Simulation summary

[r2SCAN] Y2PtAg (P21/m): interband ε2 (3 eV) = 5.8, interband ε2 (5 eV) = 6.2
[r2SCAN] Ca3AuSn2 (P4/mmm): mean Bader charge (Ca) = 1.35 e, mean Bader charge (Au) = -1.42 e, mean Bader charge (Sn) = -1.31 e
[r2SCAN+rVV10] KSbSiS₄ (P2₁/c, No. 14): formation energy = -0.87 eV per atom
[r2SCAN] LaRhPdSnAs (P4/nmm, No. 129): formation energy = -0.98 eV per atom